Calculated properties

According to r2SCAN, orthorhombic Al3GaIrCa [No. 51] has an interband ε2 (0.5 eV) of 15, an interband ε2 (0.75 eV) of 12, an interband ε2 (1 eV) of 9.8, an interband ε2 (1.25 eV) of 9.3, an interband ε2 (1.5 eV) of 11 and an interband ε2 (2 eV) of 27.

At the r2SCAN level, monoclinic Ag6Ca5Sr [No. 10] shows an interband ε2 (3 eV) of 4.3 and an interband ε2 (5 eV) of 2.8.